Simulation summary

Q: What does PBE+D3(BJ) give for trigonal Se in P3221, No. 154 (remark: doubtful: it relaxed to a cell whose proportions differ from the given one's by over 8%)?
A: The softest optical mode frequency at q = 0 (negative if unstable) is 125.6 cm^-1.

Task: estimate the MACE-MPA-0 (machine-learned potential) result for TiTaPb2O6 in Fm-3m, No. 225.
Answer: softest optical mode frequency at q = 0 (negative if unstable) -79.25 cm^-1

Q: What does MACE-MPA-0 (machine-learned potential) give for Ti4NbN5 in I4/mmm?
A: The softest optical mode frequency at q = 0 (negative if unstable) is 88.71 cm^-1.

Task: estimate the GFN1-xTB (tight binding) result for ordered AlP0.5As0.5 in R3m, No. 160.
Answer: softest optical mode frequency at q = 0 (negative if unstable) 66.73 cm^-1

Task: estimate the GFN1-xTB (tight binding) result for ordered Si0.5Ge0.5 in Pmma, No. 51 ((010)-plane biaxial strain: +3%).
Answer: softest optical mode frequency at q = 0 (negative if unstable) 91.39 cm^-1

Task: estimate the r²SCAN result for Rb5CuSe3 in P-62m.
Answer: softest optical mode frequency at q = 0 (negative if unstable) 15.90 cm^-1

Task: estimate the PW91 result for an isolated sheet of H2MnO2 (-1% in-plane biaxial strain).
Answer: softest optical mode frequency at q = 0 (negative if unstable) 232.5 cm^-1

Q: What does GGA-PBEsol give for NbAs in I41md, No. 109 (+2.4% (001) biaxial strain, out-of-plane dimension fixed)?
A: The softest optical mode frequency at q = 0 (negative if unstable) is 141.9 cm^-1.

Q: What does optB88-vdW give for gamma′-Pt3Al (same cell size and shape as FePt3)?
A: The softest optical mode frequency at q = 0 (negative if unstable) is 96.14 cm^-1.

Task: estimate the LDA result for an isolated sheet of ScSbSeTe2.
Answer: softest optical mode frequency at q = 0 (negative if unstable) 54.96 cm^-1

Task: estimate the SevenNet-l3i5 (machine-learned potential) result for anatase TiO2 ((100)-plane biaxial strain: -1%).
Answer: softest optical mode frequency at q = 0 (negative if unstable) 91.30 cm^-1

Q: What does GGA-PBE give for an isolated sheet of MoSeTe (+2.4% in-plane biaxial strain)?
A: The softest optical mode frequency at q = 0 (negative if unstable) is 131.3 cm^-1.

Task: estimate the LDA result for Al2O3 in R3m (+1.5% biaxial strain in the (0001) plane).
Answer: softest optical mode frequency at q = 0 (negative if unstable) 230.3 cm^-1

Task: estimate the GGA-PBE result for SnGeSeTe in R3m, No. 160 (uniaxial strain ∥ [0001]: +3%).
Answer: softest optical mode frequency at q = 0 (negative if unstable) 51.90 cm^-1

Task: estimate the PET-MAD-S 1.6+D3(BJ) (machine-learned potential) result for ordered MoSe0.5Te1.5 in P3m1, No. 156 (uniaxial strain ∥ [11-20]: -1%).
Answer: softest optical mode frequency at q = 0 (negative if unstable) 25.65 cm^-1

Task: estimate the SevenNet-0 (machine-learned potential) result for a sheet of ZrNCl (-0.75% uniaxial strain in its plane, at right angles to a shortest lattice vector).
Answer: softest optical mode frequency at q = 0 (negative if unstable) 99.19 cm^-1